When a C dangling bond (backed by three C, a C on a Si site of the top layer) with added SH near the interface of SiO2 on the polar faces of 4H-SiC (model 4) (1.1 Å inside 4H-SiC from interface 1, SiO₂/4H-SiC on the (0001) Si face) is calculated with HISS (remark: one site in one model; a lower structure may be missing; the passivant also bonds to other atoms; its rebonding leaves an atom further out short of a bond; its depth differs with its charge; the same calculation in HSE06 missed its lab check), the transition level above valence band of 4H-SiC (+2/0) is 0.16 eV.